SCAN gives Ca1 Nb2 O6 [P4/mmm, tetragonal] (remark: doubtful: it includes the strain energy of another functional's geometry) a formation energy of -3.14 eV/atom. In experiments on Ca1 Nb2 O6 (Pbcn), the formation enthalpy is -2675.2 kJ/mol (298 K).

DFT-PBEsol gives CrAs2S4 [P-1] a formation energy of -0.20 eV/atom.

AM05 predicts that S2 Sb9 Se4 [P-1, triclinic] (remark: doubtful: it includes the strain energy of another functional's geometry) has a formation energy of -0.12 eV/atom.

MS-PBEl predicts that zinc-blende HgO has a formation energy of -0.06 eV/atom. In experiments on HgO (red, Pnma), the formation enthalpy is -91 kJ/mol (298 K).

DFT-r2SCAN gives Al2 Cu1 Ru3 [P3m1, trigonal] a formation energy of -0.13 eV/atom.

rVV10 predicts that Hf2 N4 Zr3 [P-3m1, trigonal] (remark: doubtful: it includes the strain energy of another functional's geometry) has a formation energy of -1.61 eV/atom.

r2SCAN+rVV10 predicts that Se2 Te2 Ti1 Zr1 [P-3m1, trigonal] has a formation energy of -1.13 eV/atom.

MACE-MPA-0 (machine-learned potential) gives GeSb2S4 [I-4m2] a formation energy of -0.14 eV/atom.

DFT-r2SCAN gives HfTi2C [Cmmm] a formation energy of -0.54 eV/atom.

rMS-RPBEl predicts that Nb1 Pb1 S3 [Pm-3m, cubic] has a formation energy of -0.43 eV/atom.

PET-OMat-S (machine-learned potential) gives Ag1 I6 Mn1 Sn1 Tl1 [R3, rhombohedral] a formation energy of -0.54 eV/atom.

DFT-PBEsol gives Cd6 S1 Se5 [P-62m, hexagonal] a formation energy of -0.44 eV/atom.